Q: What does hybrid DFT (HSE06) give for Nb3Se [Pm-3n]?
A: The lowest optical phonon frequency at Γ (imaginary shown as negative) is 114.8 cm-1.